InGaZnO4 (amorphous, low density, 5.24 g/cm³), Ga atom (bonded to 4 O; 3.17 Å from the defect) at an O vacancy holding two H (charge +2; as one H on metal and a hydroxyl; the missing O was bonded to 2 In and 1 Ga; nearest metals Ga at 1.8 Å, In at 2.3 Å, In at 2.4 Å, Ga at 3.2 Å and In at 3.4 Å) by r2SCAN (remark: not checked against measurements; a learned potential made the glass; without the cell's charged background, about 0.2 eV higher per unit of positive charge; with the core hole its sign may differ) → initial-state Ga 1s binding energy relative to the average for gallium in the defect-free film -0.32 eV, initial-state Ga 1s core-level binding energy shift relative to the same atom in the defect-free structure 0.32 eV